Simulation summary

When O2 Pb1 Sn1 (Pm) (periodic 1/1 multilayer) is calculated with DFT-LDA, the electron effective mass is 0.30 m_0.
We ran optB86b-vdW on Ag1 Al2 Cu1 O4 (R-3m) (periodic 1/1 multilayer) and found that its electron effective mass is 0.74 m_0.
We ran r2SCAN+D3(BJ) on NaCaSb (F-43m) and found that its electron effective mass is 0.54 m_0.
We ran rSCAN on In4P2AsSb (I-4) and found that its electron effective mass is 0.03 m_0.
When Ga2 Se4 Zn1 (P-42m) is calculated with HSE06 hybrid DFT, the electron effective mass is 0.16 m_0.
When F2 S1 Sc2 Se1 (P4mm) (periodic 1/1 multilayer) is calculated with TASK, the electron effective mass is 0.52 m_0.
We ran r2SCAN meta-GGA on O1-NiO2 and found that its electron effective mass is 0.82 m_0.
When Ag4 S1 Se4 Si2 Te1 (Cm) (periodic 1/1 multilayer) is calculated with DFT-LDA, the electron effective mass is 0.13 m_0.